Calculated properties

According to LDA, Al2PAs in Pmn21, no. 31 (remark: doubtful) has a conduction-band effective mass of 0.33 mₑ. According to GLLB-SC, Zn2SeTe in P3m1, no. 156 has a conduction-band effective mass of 0.13 mₑ. According to PBE+D3, BiInSe3 in P21/m, no. 11 (remark: doubtful) has a conduction-band effective mass of 0.12 mₑ. At the vdW-DF level, a 2D sheet of HfZrS4 in P21/m, no. 11 (1-layer-thick film) (remark: doubtful) shows a conduction-band effective mass of 0.48 mₑ. At the PBE level, YSc2In3N6 in C2/m, no. 12 shows a conduction-band effective mass of 0.20 mₑ. At the PBE level, LaLuO3 in P21/m shows a conduction-band effective mass of 1.49 mₑ. According to PBEsol, LaSbO4 (lanthanum orthoantimonate) in Pbcn, no. 60 has a conduction-band effective mass of 0.55 mₑ. According to PBE+D3(BJ), a 2D sheet of beta-indium(II) selenide (3 ML) has a conduction-band effective mass of 0.14 mₑ.